First-principles data

Calculations on single-layer NbOCl2 with the NbOI2-type structure (at +2% strain along the halogen-bridged axis with the other axis held, relaxed from a polar start) with HSE06 on r²SCAN+rVV10 geometries (remark: not checked against measurements) yield a 2D polarisation P∥ parallel to the layer of 136 pC/m and an effective charge per metal atom averaged over the polar displacement of 9.6 e.

Calculations on single-layer SnTe with the SnS-type structure (εxx = εyy = -2%, geometry optimized from a polar structure) with HSE06 on r²SCAN+rVV10 geometries (remark: not checked against measurements) yield a 2D polarisation P∥ parallel to the layer of 133 pC/m and an effective charge per metal atom averaged over the polar displacement of 7.5 e.

Calculations on single-layer GeSe with the SnS-type structure (εxx = εyy = -1%, geometry optimized from a polar structure) with HSE06 on r²SCAN+rVV10 geometries (remark: not checked against measurements) yield a 2D polarisation P∥ parallel to the layer of 494 pC/m and an effective charge per metal atom averaged over the polar displacement of 4.8 e.

Calculations on single-layer SnSe with the SnS-type structure (εxx = εyy = -2%, geometry optimized from a polar structure) with HSE06 on r²SCAN+rVV10 geometries (remark: not checked against measurements) yield a 2D polarisation P∥ parallel to the layer of 278 pC/m and an effective charge per metal atom averaged over the polar displacement of 5.2 e.

Calculations on an SnS-type monolayer of SnS (at -2% strain along the zigzag axis with the other axis held, relaxed from a polar start) with HSE06 on r²SCAN+rVV10 geometries (remark: not checked against measurements) yield a 2D polarisation P∥ parallel to the layer of 351 pC/m and an effective charge per metal atom averaged over the polar displacement of 4.4 e.

With HSE06 on r²SCAN+rVV10 geometries, we obtain for single-layer NbOBr2 with the NbOI2-type structure (relaxed from a polar start) (remark: not checked against measurements) a 2D polarisation P∥ parallel to the layer of 127 pC/m and an effective charge per metal atom averaged over the polar displacement of 9.6 e.

With HSE06 on r²SCAN+rVV10 geometries, we obtain for single-layer GeS with the SnS-type structure (ε_zigzag = +2%, armchair axis fixed, relaxed from a polar configuration) (remark: not checked against measurements) a 2D polarisation P∥ parallel to the layer of 525 pC/m and an effective charge per metal atom averaged over the polar displacement of 3.9 e.